We ran optB88-vdW//rev-vdW-DF2 on the reaction Ru(tmm)(CO)3* + O* → Ru(CH2C(CH)CH2)(CO)3* + OH* on Ru(10-15) (tmm: trimethylenemethane) (remark: the same calculation in rev-vdW-DF2 missed its lab check; a lower path, on which other bonds change too, may exist; only an estimate, as no saddle converged) and found that its transition-state energy relative to the separately adsorbed reactants is 1.80 eV. When the reaction cyclo[C(CHC)CHCHCHCH]* + O* → cyclo[C(CC)CHCHCHCH]* + OH* on Mo(110) is calculated with rev-vdW-DF2 (remark: this method missed its lab check), the transition-state energy relative to the separately adsorbed reactants is 1.87 eV.